First-principles data

At the r2SCAN meta-GGA level, tetragonal H<sub>7</sub>Mg<sub>2</sub>Sm (P4<sub>1</sub>2<sub>1</sub>2, No. 92) (T = 300 K) shows an a-axis lattice thermal conductivity of a single 100 nm grain of 1.8 W m-1 K-1, a κ<sub>L</sub> along b in a single 100 nm grain of 1.8 W m-1 K-1 and a single-grain lattice thermal conductivity κ<sub>l</sub> (c axis, 100 nm grain) of 1.9 W m-1 K-1.
According to r2SCAN meta-GGA, orthorhombic perovskite NaO<sub>3</sub>Sb (T = 300 K) has an a-axis lattice thermal conductivity of a single 100 nm grain of 5.9 W m-1 K-1, a κ<sub>L</sub> along b in a single 100 nm grain of 6.0 W m-1 K-1 and a single-grain lattice thermal conductivity κ<sub>l</sub> (c axis, 100 nm grain) of 6.3 W m-1 K-1.
At the r²SCAN+rVV10 level, tetragonal Ag<sub>2</sub>GaInTe<sub>4</sub> (I-42m, No. 121) (T = 300 K) shows an a-axis lattice thermal conductivity of a single 100 nm grain of 1.2 W m-1 K-1, a κ<sub>L</sub> along b in a single 100 nm grain of 1.2 W m-1 K-1 and a single-grain lattice thermal conductivity κ<sub>l</sub> (c axis, 100 nm grain) of 0.74 W m-1 K-1.
According to r²SCAN+U, BiMnInO6 (P-31c) (at 300 K) has an a-axis lattice thermal conductivity of a single 100 nm grain of 5.5 W m-1 K-1, a κ<sub>L</sub> along b in a single 100 nm grain of 5.5 W m-1 K-1 and a single-grain lattice thermal conductivity κ<sub>l</sub> (c axis, 100 nm grain) of 5.9 W m-1 K-1.